First-principles data

HSE06-D3//r²SCAN+rVV10 run on HfCl4 adsorbed on GaN(0001), with H on three in four of the top Ga atoms, molecular adsorption, coverage 0.95 nm⁻² (remark: not checked against measurements; the slab has an unscreened polarization field; a bond of the surface opens) finished: adsorption energy E_ads (negative = exothermic) = -2.46 eV